Calculated properties

Q: What does r2SCAN give for BaPtP2O7 (space group Pnma)?
A: The n(O 2p) per atom summed over filled states is 4.8 and the mean energy of the filled oxygen 2p states measured from the valence band edge is -5.78 eV.

Q: What does r²SCAN+rVV10 give for tetragonal Ca<sub>4</sub>Sb<sub>2</sub>S (space group I4/mmm)?
A: The mean net atomic charge of Ca from Bader analysis is 1.43 e, the mean net atomic charge of Sb from Bader analysis is -2.08 e and the mean net atomic charge of S from Bader analysis is -1.57 e.